First-principles data

When a neutral vacancy on the Al sublattice (VAl) in Al1 Ga2 Sc2 [P4/mbm] (30-atom cell, from the pure elements) is calculated with HSE06 (remark: doubtful: it includes the strain energy of another functional's geometry), the ΔE_f is 2.09 eV.

When a P4 S1 Y5(1 1 0) slab [I4/m] (12.5 Å film) is calculated with TASK, the average DOS within approximately ±0.2 eV of the Fermi level is 0.163 states/eV per atom.